DFT results

formula, symmetry, case, functional, result
pyrope garnet Mg₃Al₂Si₃O₁₂, -, T/K = 300, DFT (r2SCAN), frequency below which heat is carried (50%) 78 cm-1; frequency below which heat is carried (90%) 451 cm-1
double perovskite Sr₂AlTaO₆, Fm3̄m, T/K = 600, DFT (r2SCAN), frequency below which heat is carried (50%) 159 cm-1; frequency below which heat is carried (90%) 399 cm-1
Ta₃W(PO₄)₆, R3, T/K = 300, r2SCAN+U, frequency below which heat is carried (90%) 126 cm-1
Ca₃Al₂Ge₃O₁₂ garnet, -, T/K = 300, DFT (r2SCAN), frequency below which heat is carried (50%) 62 cm-1; frequency below which heat is carried (90%) 144 cm-1